Calculations on Ca₆Se₈Zr(100) surface (#225) (Se termination above Ca₄Se₂, from the bulk band edges) with HSE06 yield a conduction band minimum below the vacuum level of 2.86 eV.

Calculations on the Hᵢ-C(Si) associate in zinc blende Si₀.₅Ge₀.₅ (an ordered alloy) with r2SCAN (remark: C_Si–H_i(-1) can rearrange into a lower defect; C_Si–H_i can rearrange into a lower defect) yield a (0/-) defect level above the top of the valence band of 0.67 eV.